Calculated properties

NiZrSi2 (Pmn21, No. 31), (010) biaxial strain, ε∥ = -1.5%, ε⊥ = 0 by AM05 -> DOS near EF (about ±0.2 eV) 0.288 states/eV per atom
InBSCl4 (F-43m, No. 216) by r2SCAN -> DOS near EF (about ±0.2 eV) 1.559 states/eV per atom